compound & symmetry & measured & functional & result \\
\hline
BaBi3Fe3TiO12 & R3 & - & HSE06 & optical dielectric constant 5.81; index of refraction (n) 2.41; n_max − n_min 0.132; below-gap reflectance 0.171; electronic polarizability αe 37.4 Å³ per formula unit \\
Bi(SO3)F & P2_1/m & - & HSE06 & optical dielectric constant 3.17; index of refraction (n) 1.78; n_max − n_min 0.208; below-gap reflectance 0.079; electronic polarizability αe 10.4 Å³ per formula unit \\
Ho3CuSiS7 & P6_3 & - & r²SCAN & optical dielectric constant 6.90; ionic dielectric constant 8.34; index of refraction (n) 2.63; n_max − n_min 0.057; below-gap reflectance 0.201; electronic polarizability αe 37.5 Å³ per formula unit \\
Ca2ZrWO6 & P21/c & - & r²SCAN+U and HSE06 & optical dielectric constant 5.06; ionic dielectric constant 17.4; index of refraction (n) 2.25; n_max − n_min 0.062; below-gap reflectance 0.148; electronic polarizability αe 17.2 Å³ per formula unit \\
chalcopyrite MgSnSb2 & - & - & r²SCAN and r²SCAN+rVV10 & optical dielectric constant 11.9; ionic dielectric constant 1.71; index of refraction (n) 3.45; n_max − n_min 0.114; below-gap reflectance 0.303; electronic polarizability αe 25.7 Å³ per formula unit \\
BaV4O9 & P2/c & - & r²SCAN+U and PBEsol+U & optical dielectric constant 5.77; ionic dielectric constant 12.3; index of refraction (n) 2.40; n_max − n_min 0.477; below-gap reflectance 0.170; electronic polarizability αe 24.7 Å³ per formula unit \\
MnScF5 & C2/c & - & r²SCAN+U and HSE06 & optical dielectric constant 2.19; index of refraction (n) 1.48; n_max − n_min 0.038; below-gap reflectance 0.037; electronic polarizability αe 6.71 Å³ per formula unit; highest LO frequency of the IR-active modes 688 cm⁻¹ \\
MnO(SeO4) & C2/c & - & r²SCAN+U and HSE06 & optical dielectric constant 5.43; ionic dielectric constant 10.9; index of refraction (n) 2.33; n_max − n_min 0.659; below-gap reflectance 0.160; electronic polarizability αe 12.0 Å³ per formula unit \\
Sr2WO5 & Cmcm & - & HSE06 & optical dielectric constant 3.50; index of refraction (n) 1.87; n_max − n_min 0.121; below-gap reflectance 0.092; electronic polarizability αe 14.5 Å³ per formula unit \\
InVF3 & Pm-3m & - & r²SCAN+U and HSE06 & optical dielectric constant 3.55; index of refraction (n) 1.88; n_max − n_min 0.000; below-gap reflectance 0.094; electronic polarizability αe 8.05 Å³ per formula unit; highest LO frequency of the IR-active modes 499 cm⁻¹ \\
HfTiO4 & P-1 & HfTiO4 (orthorhombic, Pbcn): refractive index = 2.08 (film, at 550 nm, as deposited, XPS Hf:Ti 0.48:0.52) & HSE06 & optical dielectric constant 4.89; index of refraction (n) 2.21; n_max − n_min 0.117; below-gap reflectance 0.142; electronic polarizability αe 8.77 Å³ per formula unit \\
BaZr2O5 & C2/m & - & r²SCAN & optical dielectric constant 4.10; index of refraction (n) 2.02; n_max − n_min 0.038; below-gap reflectance 0.115; electronic polarizability αe 14.8 Å³ per formula unit; highest LO frequency of the IR-active modes 803 cm⁻¹ \\
Sr3PbNiO6 & R-3c & - & r²SCAN+U and HSE06 & optical dielectric constant 4.22; ionic dielectric constant 9.27; index of refraction (n) 2.05; n_max − n_min 0.201; below-gap reflectance 0.119; electronic polarizability αe 19.1 Å³ per formula unit \\
Ba2CuTeO6 & I4/mmm & - & r²SCAN and HSE06 & optical dielectric constant 4.20; ionic dielectric constant 12.6; index of refraction (n) 2.05; n_max − n_min 0.104; below-gap reflectance 0.119; electronic polarizability αe 16.8 Å³ per formula unit \\
SiP2Se6 & R3 & - & HSE06 & optical dielectric constant 7.70; index of refraction (n) 2.77; n_max − n_min 0.719; below-gap reflectance 0.221; electronic polarizability αe 36.1 Å³ per formula unit \\
W3MoTe4Se4 & P3m1 & - & r²SCAN and r²SCAN+rVV10 & optical dielectric constant 13.7; ionic dielectric constant 0.57; index of refraction (n) 3.71; n_max − n_min 1.406; below-gap reflectance 0.331; electronic polarizability αe 53.4 Å³ per formula unit \\